Calculated properties

r2SCAN predicts that orthorhombic Ni7PtCoPd3 (space group Pmm2, #25) (remark: doubtful: the cell isn't fully relaxed) has a density of states within about 0.4 eV of the Fermi level of 1.114 states/eV per atom, a spin polarisation near the Fermi level of -73.03 % and a largest spin moment on one atom of 2.164 μB. PBEsol gives orthorhombic Cd8O5SeTe2 (space group Pmm2, #25) a density of states within about 0.4 eV of the Fermi level of 0.121 states/eV per atom. PBEsol gives orthorhombic HgCd2S3 (space group Cmc21, #36) a volume of 25.0 Å³ per atom. LDA predicts that cubic Ga6NiLa2 (space group Fm-3m, #225) (remark: doubtful: it includes the strain energy of another functional's geometry) has a formation energy of -0.59 eV per atom. HSE06 predicts that a neutral Sc vacancy (site 4 of 6) in YSc6InN8 (space group R3m) (48-atom cell, from the pure elements) (remark: doubtful: it includes the strain energy of another functional's geometry) has a formation energy of 11.28 eV. PBEsol predicts that trigonal HgLiRbF6 (space group P312, #149) has a lattice constant a of 5.425 Å, a lattice constant c of 6.114 Å, a density of 4.337 g/cm³, a mean distance to the nearest neighbour of 2.123 Å and a shortest distance between two atoms of 2.033 Å. PBEsol+DMFT gives a Zr substitutional on Nb in cubic perovskite NbBaO3 (space group Pm-3m, #221) (1/8 substitution) a largest lasting moment of a d shell in the paramagnet of 0.260 μB and a largest instantaneous moment of a d shell of 1.509 μB. HSE06 gives the (1 0 0) face of tetragonal MnSr2TeO6 (space group I4/m, #87) (film 11.2 angstroms in thickness) (remark: not the ground state) an electron affinity of 4.40 eV. HISS predicts that the (1 0 0) face of tetragonal Ni3Sb (space group I4/mmm, #139) (film 3.7 angstroms in thickness) has a density of states within about 0.2 eV of the Fermi level of 0.352 states/eV per atom. MACE-MPA-0 (machine-learned potential) gives the (1 1 0) face of monoclinic Co2Fe3Mn2 (space group C2/m, #12) (film 3.8 angstroms in thickness) a surface energy of 2.38 J/m². PBEsol gives the (1 0 1) face of tetragonal SnNa4Se4 (space group P-421c, #114) (film 10.8 angstroms in thickness) an ionization potential of 4.70 eV. HSE06 gives the (1 0 0) face of monoclinic Cu3Ni8 (space group C2/m, #12) (film 11.3 angstroms in thickness) (remark: doubtful) a work function of 4.20 eV.